intermetallic ScMgInGa (Pmmm) / DFT-r2SCAN / reflectance (450 nm) 61 % / reflectance (550 nm) 65 % / reflectance (633 nm) 64 % / reflectance (650 nm) 64 %
intermetallic Pd15Cu4In (P4/mmm) / DFT-r2SCAN / reflectance (450 nm) 63 % / reflectance (550 nm) 66 % / reflectance (633 nm) 67 % / reflectance (650 nm) 68 %
yttrium zinc germanide (Y3Zn4Ge4) (Immm) / DFT-r2SCAN / reflectance (450 nm) 49 % / reflectance (550 nm) 48 % / reflectance (633 nm) 52 % / reflectance (650 nm) 53 %
calcium lanthanum bismuth nitride (Ca2La4Bi3N2) (I4/mmm) / r2SCAN+rVV10 / reflectance (450 nm) 40 % / reflectance (550 nm) 34 % / reflectance (633 nm) 34 % / reflectance (650 nm) 33 %
intermetallic Ba2Cu5Al5 (Amm2) / DFT-r2SCAN / reflectance (450 nm) 56 % / reflectance (550 nm) 57 % / reflectance (633 nm) 60 % / reflectance (650 nm) 59 %
Zr4RhCu (P4/mmm) / DFT-r2SCAN / reflectance (450 nm) 58 % / reflectance (550 nm) 61 % / reflectance (633 nm) 58 % / reflectance (650 nm) 58 %
intermetallic Cu7Zn2Al2 (Imm2) / DFT-r2SCAN / reflectance (450 nm) 54 % / reflectance (550 nm) 61 % / reflectance (633 nm) 68 % / reflectance (650 nm) 68 %
intermetallic Pd3PtZn (C2/c) / DFT-r2SCAN / reflectance (450 nm) 60 % / reflectance (550 nm) 64 % / reflectance (633 nm) 67 % / reflectance (650 nm) 68 %
intermetallic Ta4CrRu3 (P4/mmm) / DFT-r2SCAN / reflectance (450 nm) 54 % / reflectance (550 nm) 54 % / reflectance (633 nm) 54 % / reflectance (650 nm) 54 %
lanthanum sulfide (LaS) (P6_3/mmc) / r2SCAN+rVV10 / reflectance (450 nm) 15 % / reflectance (550 nm) 29 % / reflectance (633 nm) 47 % / reflectance (650 nm) 49 %
Mg5In8Sn (I-4) / DFT-r2SCAN / reflectance (450 nm) 80 % / reflectance (550 nm) 79 % / reflectance (633 nm) 80 % / reflectance (650 nm) 80 %
intermetallic SrEuTl2 (P4/mmm) / DFT-r2SCAN / reflectance (450 nm) 62 % / reflectance (550 nm) 60 % / reflectance (633 nm) 62 % / reflectance (650 nm) 62 %
Ca2Mg3Cd (P63/mmc) / DFT-r2SCAN / reflectance (450 nm) 69 % / reflectance (550 nm) 73 % / reflectance (633 nm) 80 % / reflectance (650 nm) 80 %
Cu5Si2S7 (Cc) / DFT-r2SCAN / reflectance (450 nm) 27 % / reflectance (550 nm) 20 % / reflectance (633 nm) 20 % / reflectance (650 nm) 19 %
intermetallic La2YSn (P4/mmm) / DFT-r2SCAN / reflectance (450 nm) 46 % / reflectance (550 nm) 60 % / reflectance (633 nm) 60 % / reflectance (650 nm) 60 %
intermetallic ScPtAl5 (P4/mmm) / DFT-r2SCAN / reflectance (450 nm) 54 % / reflectance (550 nm) 57 % / reflectance (633 nm) 53 % / reflectance (650 nm) 52 %
ordered Ba0.5Ca0.5Zn2 (Immm) / DFT-r2SCAN / reflectance (450 nm) 56 % / reflectance (550 nm) 70 % / reflectance (633 nm) 72 % / reflectance (650 nm) 73 %
intermetallic MgTa5Ir6 (Immm) / DFT-r2SCAN / reflectance (450 nm) 55 % / reflectance (550 nm) 56 % / reflectance (633 nm) 57 % / reflectance (650 nm) 56 %
AsGe3Te3Y8 (R-3m) / r2SCAN+rVV10 / reflectance (450 nm) 34 % / reflectance (550 nm) 35 % / reflectance (633 nm) 39 % / reflectance (650 nm) 39 %
Ba3Au4Zn2 (C2/m) / DFT-r2SCAN / reflectance (450 nm) 48 % / reflectance (550 nm) 52 % / reflectance (633 nm) 55 % / reflectance (650 nm) 55 %
Zr2Fe3Rh (P63/mmc) / DFT-r2SCAN / reflectance (450 nm) 60 % / reflectance (550 nm) 60 % / reflectance (633 nm) 61 % / reflectance (650 nm) 61 %
intermetallic Zr2Pt9Zn (P4/mmm) / DFT-r2SCAN / reflectance (450 nm) 61 % / reflectance (550 nm) 61 % / reflectance (633 nm) 60 % / reflectance (650 nm) 60 %
intermetallic Zr6NiZn2 (P-62m) / DFT-r2SCAN / reflectance (450 nm) 59 % / reflectance (550 nm) 57 % / reflectance (633 nm) 57 % / reflectance (650 nm) 56 %
intermetallic Ba2RhPdZn6 (Fm-3m) / DFT-r2SCAN / reflectance (450 nm) 52 % / reflectance (550 nm) 38 % / reflectance (633 nm) 35 % / reflectance (650 nm) 35 %
intermetallic Ti2AuAl3 (P6_3/mmc) / DFT-r2SCAN / reflectance (450 nm) 48 % / reflectance (550 nm) 52 % / reflectance (633 nm) 54 % / reflectance (650 nm) 54 %
TiPdAgIn (F-43m) / DFT-r2SCAN / reflectance (450 nm) 44 % / reflectance (550 nm) 41 % / reflectance (633 nm) 42 % / reflectance (650 nm) 43 %
intermetallic WRh3Ir2 (Pmmn) / DFT-r2SCAN / reflectance (450 nm) 66 % / reflectance (550 nm) 67 % / reflectance (633 nm) 67 % / reflectance (650 nm) 67 %
Ba2Sr3Al5Sn (P-6m2) / DFT-r2SCAN / reflectance (450 nm) 46 % / reflectance (550 nm) 53 % / reflectance (633 nm) 53 % / reflectance (650 nm) 52 %
Y8ZnTe4S3 (R-3m) / r2SCAN+rVV10 / reflectance (450 nm) 25 % / reflectance (550 nm) 32 % / reflectance (633 nm) 37 % / reflectance (650 nm) 39 %
manganese palladium antimonide (MnPd7Sb2) (I4/mmm) / DFT-r2SCAN / reflectance (450 nm) 57 % / reflectance (550 nm) 59 % / reflectance (633 nm) 61 % / reflectance (650 nm) 61 %
calcium palladium silicide (CaPdSi2) (Cmcm) / DFT-r2SCAN / reflectance (450 nm) 35 % / reflectance (550 nm) 38 % / reflectance (633 nm) 44 % / reflectance (650 nm) 46 %
intermetallic Ag2Sn (C2/m) / DFT-r2SCAN / reflectance (450 nm) 71 % / reflectance (550 nm) 72 % / reflectance (633 nm) 75 % / reflectance (650 nm) 76 %